First-principles data

In3GaSe4 (Cmmm), -1.5% uniaxial strain along [001]; PBEsol; electronic DOS in a window of about ±0.2 eV centered on the Fermi energy: 0.395 states/eV per atom; strain-induced change in total energy: 0.775 meV/atom; uniaxial stress (+ tensile, − compressive): -0.786 GPa